Q: What does r²SCAN give for a perfect crystal of bcc Mo (pulled normal to (112) at 0 K with the lateral lattice held and no shear, in its smallest cell, which allows no slip) (remark: not checked against measurements)?
A: The maximum normal stress in a first-principles tensile test is 44.3 GPa.

Q: What does RPBE give for ordered C-for-Ga substitution (1 per 8 Ga sites) in gallium arsenide (space group F-43m) (Ga7CAs8 (F-43m), uncharged cell, stretched in the [111] direction with all other strains free to relax) (remark: not checked against measurements; the functionals may not fail in the same way; earlier instabilities weren't tested; the crystal gives way abruptly)?
A: The tensile σ_ideal (first true-stress peak) is 4.63 GPa and the nominal tensile strain at the stress maximum is 8.1 %.